DFT results

With DFT (LDA), we obtain for the (100) surface of PdAu2Al6 [Immm] (6.3 Å film) a work function Φ of 4.80 eV.